DFT results

Calculations on SnGe$_2$Si$_4$C$_3$ (Cm, #8) with HSE06 (remark: doubtful: it includes the strain energy of another functional's geometry) yield a heat of formation of 0.3 eV per atom.